Calculated properties

BaFe4O7 in P63/m by r2SCAN+U → distance to the next valence band of its spin 0.66 eV
RaCo2(PO4)2·H2O in C2 by r2SCAN+U → distance to the next valence band of its spin 0.01 eV
AgCuZnF6 in P-31c by r2SCAN → distance to the next valence band of its spin 0.00 eV
Ag2TaV2Se6 in C2/m by r2SCAN → distance to the next valence band of its spin 0.07 eV
Sr3Fe2N4 in Pnna by r2SCAN → distance to the next valence band of its spin 0.00 eV
Ba3CuSb2O9 in Cmc21 by r2SCAN → distance to the next valence band of its spin 0.00 eV
Li4UF8 in Pnma by r2SCAN+U → distance to the next valence band of its spin 0.00 eV
K3PbMn2Cl9 in P-3m1 by r2SCAN+U+rVV10 → distance to the next valence band of its spin 0.33 eV
TlBaMnCl5 in C2/c by r2SCAN+U+rVV10 → distance to the next valence band of its spin 0.23 eV
CaFe3Si2O8(OH) in P21/c by r2SCAN+U → distance to the next valence band of its spin 0.00 eV
CsYbCoO3 in Cmcm by r2SCAN+U → distance to the next valence band of its spin 0.09 eV
AuCrS2 in R-3m by r2SCAN → distance to the next valence band of its spin 0.00 eV